Computed values

| crystal | system | functional | remark | C_Q(¹⁷O) [MHz] |
|---|---|---|---|---|
| low-density amorphous InGaZnO<sub>4</sub> (4.75 g/cm³) | O atom (bonded to 1 In and 2 Ga; 3.18 Å from the defect) at interstitial H (charge -1; as H on metal; nearest metals In at 1.9 Å, Zn at 1.9 Å, In at 2.3 Å, Ga at 3.1 Å and In at 3.3 Å) | HSE06 on r²SCAN geometries | such values missed their lab check; a learned potential made the glass; usually not the lowest form at this charge; includes a lasting rearrangement of the glass | 6.28 |